According to DFT (r2SCAN), Al3NP2 [C222] has a formation energy of -0.81 eV/atom.
At the DFT (LDA) level, Zn6HgSe3Te4 [R3m] (remark: doubtful: it includes the strain energy of another functional's geometry) shows a formation energy of -0.43 eV/atom.
At the optB88-vdW level, AgLi2NaI4 [I-42m, No. 121] shows a formation energy of -1.28 eV/atom.
According to PET-OMat-S (machine-learned potential), AsTe2 [C2/m, No. 12] has a formation energy of 0.02 eV/atom.